Calculated properties

Formula; Case; Theory; Remark; Vibrational frequency in the harmonic approximation [cm^-1]
α-cristobalite SiO₂(101) surface with 4.9 single silanol groups per nm²; "band of the bend of OH bonded to Si (mixed with the wag of CH2 bonded to C and N; the higher in wavenumber of 2 such; one mode per cell) at the reacting site after the step O-H* + SiMe3(NC4H8) → O-SiMe2(NC4H8)* + CH4, cell covering 1.6 square nanometres"; r2SCAN+rVV10; "such values missed their lab check in r2SCAN+rVV10; the product may have lower forms"; 1306